DFT results

We ran r2SCAN meta-GGA on NNaO$_{2}$W (P2$_{1}$2$_{1}$2$_{1}$) and found that its electronic contribution to the dielectric constant is 6.77. We ran r2SCAN meta-GGA on sodium cadmium phosphate (NaCdPO$_{4}$) (Pnma) and found that its electronic contribution to the dielectric constant is 2.78. When AuPSi (P6$_{3}$mc) is calculated with r2SCAN meta-GGA, the electronic contribution to the dielectric constant is 12.52. When Pb2ZrSn4F16 (C2/c) is calculated with r2SCAN meta-GGA, the electronic contribution to the dielectric constant is 3.22.